Q: What does r2SCAN give for La₂Au₃Al₄Sn (#115)?
A: The states at the Fermi level is 0.34 per eV per atom.